DFT results

The band of the symmetric C-H stretch of CH2 bonded to C and Mo (one mode per cell) at the reacting site after the step O-MoCl4* + BEt3 → O-MoEtCl3* + BEt2Cl (earlier: MoCl5 binds at O-H and loses Cl as HCl) on hydroxylated α-cristobalite SiO2(101) (single silanols, 4.9 OH/nm²) (cell area 1.6 nm²) was studied in GGA-PBEsol (remark: the product may have lower forms), where its ⟨d⟩ of the stretching bonds equals 1.098 angstrom.